Calculated properties

Task: estimate the LDA result for the (110) PdAsO$_4$ surface (space group #109) (4.6 Å thick film).
Answer: density of states within about 0.2 eV of the Fermi energy 0.876 states/eV per atom

Task: estimate the PBEsol result for the (11-20) GaAg$_2$AuLa$_4$ surface (space group #166) (7.9 Å thick film).
Answer: density of states within about 0.2 eV of the Fermi energy 1.040 states/eV per atom

Q: What does LDA give for the (10-10) surface of Pt2Si3 (space group P63/mmc) (10.1 Å film)?
A: The density of states within about 0.2 eV of the Fermi energy is 0.431 states/eV per atom.

Task: estimate the HSE06 result for Sn4Bi2P (space group R-3m).
Answer: density of states within about 0.2 eV of the Fermi energy 0.403 states/eV per atom